[HSE06] GaN, gallium-site technetium, charge +1, spin 1/2, about Cs symmetry, nucleus: Ga with 4 N at 1.93 to 1.98 Å, 3.15 Å from the atom with the most spin, mean of 4 alike (remark: the isotropic part lacks core polarization): principal value of A(⁶⁹Ga) closest to zero = 16.8 MHz, ⁶⁹Ga principal hyperfine coupling constant (second largest in magnitude) = 17.2 MHz, principal value of A(⁶⁹Ga) with the greatest magnitude = 22.5 MHz